{"formula": "Ge wet-etch step modeled by Ge-Ge cleavage of the GeH2(GeH3)-GeH3 cluster with F⁻(aq)", "case": "with 6 extra water molecules treated explicitly, 1 mol L⁻¹ etchant, direct pathway involving no adduct", "xc": "B3LYP-D4/C-PCM", "remark": "this method missed its lab check; ωB97M-V's barriers for Ge and SiGe are far above those from measured etch rates", "G(top) − G(bottom) at 25 °C for the two points that set the ωB97M-V barrier [kJ/mol]": 154.7}
{"formula": "Ga3AlP4", "sg": "P-43m", "case": "Ag on Ga's site, an ordered alloy", "xc": "HSE", "ZPL (e⁻ capture at q = -1) [eV]": 1.28, "Franck–Condon shift for electron capture at charge -1 [eV]": 0.18, "mean phonon energy of the q → q − 1 electron-capture transition with q = -1 [meV]": 33, "Huang–Rhys factor S (lower bound, electron capture, q = -1)": 5.5, "classical energy barrier to non-radiative electron capture by the defect in charge state -1 [eV]": 1.65, "Eem (radiative e⁻ capture, initial charge -1) [eV]": 1.10}
{"formula": "ZrN", "sg": "Fm-3m", "case": "P trapped at a vacancy of Zr, P next to 1 N", "xc": "r²SCAN", "remark": "rough, from a coarse k-mesh", "relaxation volume [Å^3]": 6.8}
{"formula": "amorphous In-Ga-Zn-O (In:Ga:Zn = 1:3:6)", "case": "In atom (bonded to 5 O; 3.17 Å from the defect) at an O vacancy holding two H (charge +2; as one H on metal and a hydroxyl; the missing O was bonded to 3 In and 1 Zn; nearest metals In at 2.2 Å, In at 2.4 Å, Zn at 2.5 Å, In at 3.1 Å and In at 3.2 Å)", "xc": "HSE06 on r2SCAN geometries", "remark": "such values missed their lab check, which had only other elements; a learned potential made the glass", "¹¹⁵In quadrupolar coupling constant C_Q [MHz]": -140}
{"formula": "aqueous [Cu(C5H7O2)2(H2O)2]", "case": "octahedral, doublet, ligand bound by 4 carbonyl O; ligand, in any protonation state: acetylacetonate", "xc": "ωB97M-V/SMD//B3LYP-D4 with no outer waters", "net atomic charge of copper from intrinsic atomic orbitals [e]": 1.38, "mean intrinsic atomic orbital charge per acetylacetonate ligand [e]": -0.71, "average IAO charge per water ligand [e]": 0.03, "IAO charge on the most positive H [e]": 0.415, "spin population at the Cu center": 0.73}
{"formula": "hydroxylated (0001) surface of α-Al2O3 at a bridging OH coverage of 15.3 nm⁻²", "case": "band of the bend of OH bonded to two Al (the 3rd highest in wavenumber of 3 such; one mode per cell) at the reacting site before the step O-H* + Si(nPr)Cl3 → O-Si(nPr)Cl2* + HCl, 1.4 nm² per periodic cell", "xc": "GGA-PBEsol", "remark": "such values missed their lab check in r2SCAN+rVV10; less sure, as it couples to atoms that were held", "ω_harm [cm⁻¹]": 736}
{"formula": "splitting of RhCl3* into RhCl2* and Cl* on Si-terminated RhSi(011) in the MnP structure type, indexed with b < a < c, precovered by 12.6 Si per square nanometre", "case": "slab cell with a surface area of 1.58 nm²", "xc": "rev-vdW-DF2", "remark": "this method missed its lab check on clean surfaces' barriers; the surface itself rearranges; the layer rearranges into a higher form than its reference, and a lower one may exist; the search may have missed a lower arrangement of the layer; only an estimate, as no saddle converged; the clean surface's value is doubtful", "coverage-induced shift of the transition-state energy from its clean-surface value, both relative to the gas phase [eV]": -1.25}
{"formula": "β-Si3N4", "sg": "P63/m", "case": "vacancy of Si next to interstitial H, net spin 0 μB at charge -1 and 1 μB at charge -2, in a metastable form at charge -2", "xc": "DD-r2SCAN", "remark": "a lower electronic state was found; one charge is never the lowest (negative U); such values missed their lab check", "relaxation energy in charge state -1, from the equilibrium geometry of charge state -2 [eV]": 2.54, "relaxation energy in charge state -2, from the equilibrium geometry of charge state -1 [eV]": 3.41}
{"formula": "ordered Sc0.125Al0.875N", "sg": "Cm, no. 8", "case": "cerium atom occupying a scandium lattice site (Ce_Sc), ordered alloy, chemical potentials referenced to the elemental phases", "xc": "HSE", "remark": "a hybrid suits this metal reservoir poorly; not checked against measurements", "energy of defect formation with the Fermi level at the gap centre [eV]": 2.19, "q minimizing the formation energy E_f(q) at EF = Eg/2 above the VBM [e]": 1, "formation energy at the VBM for charge state +1 [eV]": -0.48, "formation energy at the VBM for charge state 0 [eV]": 2.42}
{"formula": "reactant complex of the gas-phase reaction Ru(acac)2(CO) + cyclo[NHSiH2NHSiH2] → RuH(cyclo[NSiH2NHSiH2])(acac)2(CO)", "case": "singlet; second reactant: a molecular model of a silazane ring of two Si; surface modeled: silicon nitride; acac: acetylacetonate", "xc": "PW6B95-D3(BJ)//ωB97X-D3(BJ)", "remark": "not checked against measurements; a structure keeps a stray imaginary mode", "ΔH_298 with respect to the isolated reactants [kJ/mol]": -103.1}
{"formula": "Al2SiO5 glass", "case": "reaction Al-O + H2 → Al-H + H-O of one molecule with one Al-O bond, single site chosen for a low-energy TS and product: bond length 1.7 Å, Al under attack bound to 4 O, departing O bound to 2 Al with a bond angle of 126°", "xc": "r2SCAN on r2SCAN+rVV10 geometries", "remark": "the same calculation in r2SCAN+rVV10 missed its lab check on reaction energies; a learned potential made the glass; the search is unsure in glasses with a metal; the attacked bond doesn't fully break", "E(product) − E(empty glass) − E(free molecule) [eV]": 0.37}
{"formula": "a free-standing (110) film of 4 cation layers cut from α-PbO2-type (Pbcn) GeO2", "case": "indexed on a 4.3 × 5.3 × 4.8 Å cell, with 2 HF taken up on each face per 33 Å² cell", "xc": "one-shot HSE06 on r2SCAN+rVV10 orbitals and geometries", "remark": "not checked against measurements", "surface energy γ (mean of both faces, relative to the crystal and free HF at 0 K) [J/m^2]": -0.61, "energy relative to bulk rutile (P42/mnm) and isolated HF at 0 K [meV per cation]": -39.7, "parent-crystal energy referenced to the bulk P42/mnm rutile phase [meV per cation]": 115, "ΔE per adsorbed HF with respect to the clean film (negative when adsorption is favored) [eV]": -1.938}
{"formula": "NiSi", "sg": "Pnma, no. 62", "case": "randomly distributed C interstitials, 3.1 per 100 host lattice sites, initially placed at the site picked by a machine-learned interatomic potential", "xc": "GGA-PBEsol", "remark": "the interstitials may not be on their most stable site; many defects may have changed form on relaxing", "ΔE/interstitial, DFT-search starting site minus original starting site [eV]": -0.13}
{"formula": "single Ta adatom on 1.5% biaxially tensile-strained Al(111)", "xc": "transition-state theory on PBEsol with r2SCAN+rVV10's prefactor", "remark": "not checked against measurements; the adatom is metastable, as it's lower once it enters or rearranges the surface; the prefactor is assumed, and may be tenfold off", "rate per path of the adatom exchange mechanism with a surface-layer atom at 25 °C [s⁻¹]": 2.4e+10, "rate per path of the adatom exchange mechanism with a surface-layer atom at 100 °C [s⁻¹]": 5.9e+10}
{"formula": "Gd-doped tetragonal (P42/nmc) Hf0.75Zr0.25O2 with Gd on 6.25% of cation sites and compensating vacancies on 1.56% of O sites", "case": "fully relaxed Hf23Zr7Gd2O63 supercell, one special quasi-random structure", "xc": "r²SCAN", "remark": "not checked against measurements", "shortest axis of the pseudocubic unit cell [Å]": 5.091, "pseudocubic lattice parameter bpc, with apc ≤ bpc ≤ cpc [Å]": 5.104, "longest pseudocubic lattice parameter [Å]": 5.194}
{"formula": "•N≡Ga2Al dangling bond with an added F, near the interface of Si3N4 on polar-face Al0.25Ga0.75N", "case": "1.1 Å deep in Al0.25Ga0.75N, interface 2, N-face (000-1) Al0.25Ga0.75N/Si3N4", "xc": "TASK", "remark": "one site in one model; a lower structure may be missing; the passivant doesn't stay bonded at the defect; the defect moves or rebonds away from this site; a nearby site is lower; a lower state of another sort isn't counted; its depth differs with its charge; the same calculation in HSE06 missed its lab check", "defect transition level (0/-1) above EV of Al0.25Ga0.75N [eV]": 0.28}
{"formula": "amorphous In-Ga-Zn-O (In:Ga:Zn = 3:1:1)", "case": "In atom (bonded to 6 O; 3.76 Å from the defect) at interstitial H (charge -1; as H on metal; nearest metals In at 1.7 Å, Ga at 2.4 Å, Ga at 2.9 Å, In at 2.9 Å and In at 3.2 Å)", "xc": "HSE06 on r2SCAN geometries", "remark": "such values missed their lab check, which had only other elements; a learned potential made the glass; usually not the lowest form at this charge", "¹¹⁵In quadrupolar coupling constant C_Q [MHz]": 172}
{"formula": "amorphous In-Ga-Zn-O (In:Ga:Zn = 2:3:1)", "case": "O atom (neighbours Zn at 1.96 Å (which has 4 O), In at 2.06 Å (5 O), In at 2.10 Å (5 O); 2.63 Å from the defect) at an O vacancy (charge 0; the missing O was bonded to 2 Ga and 1 Zn; nearest metals Ga at 1.5 Å, Zn at 1.8 Å, In at 2.5 Å, Ga at 3.0 Å and Zn at 3.2 Å), broadening width 1 eV, energies corrected to reproduce the experimental peak in ZnO", "xc": "r2SCAN with a full core hole", "remark": "not checked against measurements; a learned potential made the glass", "O K-edge absorption cross section at the 1st of 3 peaks [Mb]": 0.87, "absolute height of the 2nd of 3 peaks in the oxygen K-edge absorption spectrum [Mb]": 0.71, "photoabsorption cross-section σ at the 3rd of 3 O K-edge peaks [Mb]": 0.66}
{"formula": "interstitial H near the Al2SiO5/GaN(0001) interface", "case": "a-Al2SiO5 on N-face GaN(000-1), interface 2, 2.8 Å into the a-Al2SiO5, 1 O neighbours for q = +1, 1 Al for q = -1", "xc": "HISS", "remark": "one site in one model; its depth differs with its charge; the same calculation in HSE06 missed its lab check", "effective Hubbard correlation energy U of the defect at charge 0 [eV]": -4.11}
{"formula": "CCCC(CF)O adsorbed on Al/Cu-terminated θ-CuAl2(101)", "xc": "optB88-vdW//rev-vdW-DF2", "remark": "the same calculation in rev-vdW-DF2 missed its lab check; the surface itself rearranges", "formation energy referenced to gas-phase CH4, H2O, HF and H2 [eV]": 8.93}
{"formula": "hydroxylated (-111) facet of m-HfO2 bearing 2.3 terminal and 2.3 bridging OH groups plus 2.3 adsorbed H2O per nm²", "case": "N atom (in C8H26N4Zr; bonded to 2 C and Zr; one of 2 alike) of reacted Zr(NMe2)4 (turned into C8H26N4Zr (with H2 from the slab, on O)), 0.76 nm⁻² coverage", "xc": "PBEsol ΔSCF on r2SCAN+rVV10 geometries", "remark": "not checked against measurements; other products may be lower", "N 1s binding energy shift with respect to N bound to 2 C and one Zr in gas-phase TDMAZr [eV]": 0.59}
{"formula": "gas-phase ligand exchange between Hf(N(CH3)2)4 and SiCl4 giving Hf(N(CH3)2)3Cl and SiCl3N(CH3)2", "xc": "PBE0-D3(BJ)//ωB97X-D3(BJ)", "remark": "not checked against measurements", "H(products) − H(reactants) at 298 K [kJ/mol]": -106.8}
{"formula": "monoclinic ZrO2", "sg": "P21/c", "case": "Mo on Zr's site, charge +1, spin 1/2, about C1 symmetry, nucleus: Zr with 7 O at 2.03 to 2.28 Å, 3.32 Å from the atom with the most spin", "xc": "HSE", "remark": "hardly checked against measurements for such a metal; the isotropic part is numerically unsure by about 3 MHz; the isotropic part lacks core polarization", "zirconium-91 principal hyperfine coupling (smallest in magnitude) [MHz]": -4.46, "⁹¹Zr hyperfine interaction tensor eigenvalue of second-largest magnitude [MHz]": -4.93, "largest-magnitude principal value of the ⁹¹Zr hyperfine tensor [MHz]": -6.53}
{"formula": "BN", "sg": "F-43m, no. 216", "case": "boron on the nitrogen site (B_N), charge -1, spin 1/2, about C3v symmetry, nucleus: B with 4 N at 1.56 to 1.57 Å, 4.02 Å from the atom with the most spin, mean of 3 alike", "xc": "HSE", "remark": "in a test radical the isotropic part was over 25% off the all-electron value", "boron-11 hyperfine tensor eigenvalue closest to zero [MHz]": 7.90, "boron-11 HFC principal value (second largest in magnitude) [MHz]": 8.24, "largest-magnitude principal value of the ¹¹B hyperfine tensor [MHz]": 12.8, "part of the ¹¹B hyperfine constant a_iso due to core-electron spin polarization [MHz]": -1.19}
{"formula": "HfO2/SiO2 dielectric stack on the (001) surface of Si0.75Ge0.25 constrained in plane to the Si lattice constant", "case": "O atom (bonded to 2 Si at 1.59 to 1.66 Å with an angle of 150°; 2.5 Å from the defect's centre; 1.0 Å into the amorphous SiO2 from the Si0.75Ge0.25/SiO2 interface at the channel's upper face) at an O vacancy with added F (charge -1; 0.6 Å into the amorphous SiO2 from the Si0.75Ge0.25/SiO2 interface at the channel's upper face) in a stack", "xc": "r2SCAN ΔSCF on HSE06 geometries", "remark": "atoms' shifts narrowly missed their lab check; one small model of the interface; the alloy is an ordered stand-in", "O 1s CLS vs. the same atom with the defect absent [eV]": -0.46}
{"formula": "AlN(10-10) surface with every topmost Al capped by one NH2 and every topmost N by one H", "case": "surface Al atom (bonded to 3 N, and to F of the adsorbate; 1.8 Å below the adsorbate-free surface's top heavy atom) beside reacted WF6 (split into F5H2NW (with NH2 from the slab, on N) and F (on Al)), 1.08 nm⁻² coverage", "xc": "r2SCAN+rVV10", "remark": "other products may be lower", "min. Al-N bond distance [Å]": 1.87, "maximum Al–N bond length [Å]": 1.88, "bond length between surface Al and adsorbate F [Å]": 1.68}
{"formula": "amorphous In-Ga-Zn oxide (In:Ga:Zn = 3:1:2)", "case": "interstitial H (charge -1; with two electrons trapped on metals)", "xc": "r²SCAN", "remark": "not checked against measurements; a learned potential made the glass; with the core hole its sign may differ; most sites may ionize in a larger cell; some sites aren't minima in HSE06; some sites include a lasting rearrangement of the glass; most sites are probably less stable than at charge +1", "1σ scatter in the initial-state O 1s XPS binding-energy shift among 28 sites, each averaged over the O within 4 Å of the defect other than hydroxyl O, relative to the same atoms without it [eV]": 0.14}
{"formula": "Si(001)/SiO2/HfO2 stack", "case": "Si atom (bonded to 1 O at 1.61 Å and 3 Si at 2.33 to 2.35 Å; bonded to the added O; 7.5 Å into the Si from the Si/SiO2 interface at the channel's upper face) at interstitial O (charge 0; 6.5 Å into the Si from the Si/SiO2 interface at the channel's upper face) in a stack", "xc": "r2SCAN ΔSCF on HSE06 geometries", "remark": "atoms' shifts narrowly missed their lab check; one small model of the interface; the frozen core made Si's shifts 12% too large in test molecules", "ΔEB(Si 2p) referenced to the mean EB inside the Si without the defect [eV]": 0.57}
{"formula": "reaction Ta(NH3)(Cp)* → Ta(Cp)* + NH3* on N-terminated ε-TaN(10-11)", "xc": "harmonic transition-state theory on rev-vdW-DF2", "remark": "this method missed its lab check on barriers; the barrier may be far too high, as the path may not begin at the reactant's lowest pose", "log10 of the forward rate constant in s⁻¹ at 200 °C": 5.5, "log10 of the forward rate constant in s⁻¹ at 300 °C": 7.1, "log10 of the forward rate constant in s⁻¹ at 400 °C": 8.3, "log10 kb (s⁻¹ per site, unit coverages) at 300 °C": 0.8}
{"formula": "O vacancy near the interface of Hf0.5Zr0.5O2 on SiO2 on Si(001)", "case": "bottom Si(001)/a-SiO2 interface #4, 1.3 Å into the a-SiO2, site bonded to 2 Si", "xc": "HSE", "remark": "one site in one model; this method missed its lab check", "isotropic Si-29 hyperfine coupling constant of the atom with the largest spin density, charge state +1 [MHz]": -399.7}
{"formula": "zinc-blende BP", "case": "tantalum atom occupying a boron lattice site (Ta_B)", "xc": "HSE", "remark": "a charge may not be stable; unreliable, as a larger cell changes the relaxation energy greatly", "Franck–Condon shift for electron capture at charge +1 [eV]": 0.48}
{"formula": "isolated Co adatom on Ta(100)", "xc": "r2SCAN+rVV10", "remark": "this method missed its lab check on metal adatoms", "adatom adsorption energy, E_ads = E(slab+atom) − E(slab) − E(atom) [eV]": -5.033}